First-principles data

At the r2SCAN+rVV10 with HSE06 band edges level, the P6_3/mmc Al5C3N(0001)/Pnna BiTaO4(010) heterointerface shows a valence offset (film less substrate) of 1.91 eV and a conduction offset (film less substrate) of -0.00736 eV.
At the r2SCAN+rVV10 with HSE06 band edges level, the C2/c Nb2O5(100)/P-3m1 Ba5Nb4O15(0001) heterointerface shows a valence offset (film less substrate) of -0.437 eV and a conduction offset (film less substrate) of -0.431 eV.
At the r2SCAN+rVV10 with HSE06 band edges level, R-3m RbLuO2(10-14) on C2221 Y3TaO7(110) shows a valence offset (film less substrate) of 0.514 eV and a conduction offset (film less substrate) of 0.619 eV.
At the r2SCAN+rVV10 with HSE06 band edges level, the Pnnm FeAs2(101)/Amm2 BaTiO3(100) heterointerface shows a valence offset (film less substrate) of 2.48 eV and a conduction offset (film less substrate) of 0.289 eV.
According to r2SCAN+rVV10 with HSE06 band edges, the P6_3/mmc K3As(0001)/Fd-3m Si(111) heterointerface has a valence offset (film less substrate) of -0.104 eV and a conduction offset (film less substrate) of -0.491 eV.
At the r2SCAN+rVV10 with HSE06 band edges level, the I-42d AgInTe2(110)/Fd-3m C(100) heterointerface shows a valence offset (film less substrate) of 0.560 eV and a conduction offset (film less substrate) of -3.95 eV.
According to r2SCAN+rVV10 with HSE06 band edges, the R-3m RbHoO2(10-11)/Fm-3m CaO(100) heterointerface (remark: 4f levels left out) has a valence offset (film less substrate) of -0.894 eV and a conduction offset (film less substrate) of -1.14 eV.
At the r2SCAN+rVV10 with HSE06 band edges level, the C2/m MgV2O6(001)/P3_221 SiO2(10-10) heterointerface, lattice match 3 shows a valence offset (film less substrate) of 0.599 eV and a conduction offset (film less substrate) of -3.28 eV.
According to r2SCAN+rVV10 with HSE06 band edges, the R-3m NaErS2(0001)/Cmcm Ta3N5(001) heterointerface (remark: 4f levels left out) has a valence offset (film less substrate) of -0.710 eV and a conduction offset (film less substrate) of 0.194 eV.
At the r2SCAN+rVV10 with HSE06 band edges level, the Pn-3m Cu2O(111)/Fd-3m Si(111) heterointerface shows a valence offset (film less substrate) of -0.571 eV and a conduction offset (film less substrate) of 0.266 eV.
According to r2SCAN+rVV10 with HSE06 band edges, Cmcm YBO3(100) on I4/mmm BaO2(110) has a valence offset (film less substrate) of -0.997 eV and a conduction offset (film less substrate) of 2.26 eV.
At the r2SCAN+rVV10 with HSE06 band edges level, the Fm-3m CaS(100)/P4/nmm ThOS(001) heterointerface shows a valence offset (film less substrate) of 0.131 eV and a conduction offset (film less substrate) of 1.68 eV.
According to r2SCAN+rVV10 with HSE06 band edges, F-43m GaP(110) on R-3 BiI3(01-12), fit 3 has a valence offset (film less substrate) of 1.14 eV and a conduction offset (film less substrate) of 1.35 eV.
At the r2SCAN+rVV10 with HSE06 band edges level, P-4m2 Ga2AsP(112) [zincblende (110)] on P-43m Cu3TaS4(110) shows a valence offset (film less substrate) of 1.05 eV and a conduction offset (film less substrate) of -0.0352 eV.
According to r2SCAN+rVV10 with HSE06 band edges, I-42d CuGaSe2(110) on R-3m NaTmS2(10-14), fit 2 (remark: 4f levels left out) has a valence offset (film less substrate) of 1.71 eV and a conduction offset (film less substrate) of -0.0886 eV.
At the r2SCAN+rVV10 with HSE06 band edges level, Pnma CaZrO3(010) on Fm-3m CaF2(110) shows a valence offset (film less substrate) of 2.92 eV and a conduction offset (film less substrate) of -0.941 eV.
According to r2SCAN+rVV10 with HSE06 band edges, P21/m TiS3(001) on P42/mnm GeO2(110) has a valence offset (film less substrate) of 3.20 eV and a conduction offset (film less substrate) of 0.536 eV.
According to r2SCAN+rVV10 with HSE06 band edges, R3m GeTe(11-20) on Pm-3m LaAlO3(110) has a valence offset (film less substrate) of 3.49 eV and a conduction offset (film less substrate) of -0.670 eV.
According to r2SCAN+rVV10 with HSE06 band edges, I4/mmm Bi2O2Se(101) on Cmcm Ta3N5(023) has a valence offset (film less substrate) of 0.377 eV and a conduction offset (film less substrate) of -0.910 eV.
According to r2SCAN+rVV10 with HSE06 band edges, the Ibam SiSe2(010)/Cmc2_1 Al4CO4(010) heterointerface has a valence offset (film less substrate) of 1.37 eV and a conduction offset (film less substrate) of -1.19 eV.
At the r2SCAN+rVV10 with HSE06 band edges level, the R-3m KNdS2(10-14)/P6_3/mmc MoTe2(0001) heterointerface (remark: 4f levels left out) shows a valence offset (film less substrate) of -0.407 eV and a conduction offset (film less substrate) of 1.46 eV.
At the r2SCAN+rVV10 with HSE06 band edges level, the I-43m Li3NbO4(110)/F-43m BeS(110) heterointerface shows a valence offset (film less substrate) of -1.53 eV and a conduction offset (film less substrate) of -0.128 eV.
According to r2SCAN+rVV10 with HSE06 band edges, the P4_2/nmc ZrO2(001)/Fm-3m BaSe(100) heterointerface, lattice match 2 has a valence offset (film less substrate) of -3.08 eV and a conduction offset (film less substrate) of -0.0558 eV.
At the r2SCAN+rVV10 with HSE06 band edges level, the C2/m Y2Si2O7(110)/F-43m ZnTe(110) heterointerface shows a valence offset (film less substrate) of -2.93 eV and a conduction offset (film less substrate) of 1.66 eV.